DFT results

CoTi5(10-10) in P6_3/mmc, 14.1 Å film by DFT-r2SCAN => work function Φ 3.80 eV
Ir2YO6, (11-20) thin film, about 10 Å thick (on the ordered crystal's own axes), with N for the outermost O by DFT-r2SCAN => work function Φ 5.89 eV
PtTmSb(1 1 0) in F-43m, 4.6 Å film by DFT-r2SCAN => work function Φ 3.54 eV
Heusler GaCu2Sc(1 1 0), 8.6 Å film by r2SCAN+SOC => work function Φ 3.90 eV